Computed values

GGA-PBE predicts that the (100) surface of gamma-TiCu (P4/nmm) (7.7 Å film) (remark: doubtful: it includes the strain energy of another functional's geometry) has a surface energy of 1.98 J/m2.
GGA-PBEsol gives a (112̄0) slab of ZrNbC₂ (R3̄m) (8.0 Å film) a surface energy of 3.37 J/m2.
r²SCAN predicts that a (112̄0) slab of TiTaRu₄Al₂ (R3̄m) (4.3 Å film) (remark: doubtful: it includes the strain energy of another functional's geometry) has a surface energy of 2.67 J/m2.
GGA-PBEsol gives a (112̄0) slab of Tl (P6₃/mmc) (5.2 Å film) a surface energy of 0.44 J/m2. In the lab, Tl (phase not stated) shows a mean surface energy of 0.562 J/m² (545 K, in vacuum or argon).
r²SCAN gives a (1 0 1) slab of LaCo₂Ge₂ (I4/mmm) (3.8 Å film) (remark: doubtful: it includes the strain energy of another functional's geometry) a surface energy of 1.42 J/m2.
AM05 gives a (1 1 0) slab of CuSn₄ (Ccce) (11.4 Å film) (remark: doubtful: it includes the strain energy of another functional's geometry) a surface energy of 0.60 J/m2.
GGA-PBEsol predicts that a (1 0 0) slab of tetragonal ZrO₂ (5.4 Å film) (remark: doubtful: it includes the strain energy of another functional's geometry) has a surface energy of 1.77 J/m2. In the lab, ZrO2 (tetragonal, P42/nmc) shows a mean surface energy of 0.9 J/m² (nanostructure, surface enthalpy, nanocrystalline samples, area from XRD crystallite size, oxide melt solution calorimetry).
PET-MAD-S 1.6 (machine-learned potential) gives a (1 1 1) slab of fluorite CdF₂ (Fm3̄m) (19.0 Å film) a surface energy of 0.51 J/m2.
GGA-PBE gives a (1 0 0) slab of MoGeSi (I4mm) (6.5 Å film) (remark: doubtful: it includes the strain energy of another functional's geometry) a surface energy of 2.28 J/m2.
CHGNet 0.3.0 (machine-learned potential) gives a (101̄0) slab of NiAs-type CrTe (7.0 Å film) a surface energy of 0.17 J/m2.
RPBE+D3 predicts that the (100) surface of Li3PSe4 (I-42m) (11.9 Å film) (remark: doubtful: it includes the strain energy of another functional's geometry) has a surface energy of 0.49 J/m2.
MACE-MPA-0 (machine-learned potential) predicts that a (112̄0) slab of CdHgSTe (R3m) (8.7 Å film) has a surface energy of 0.09 J/m2.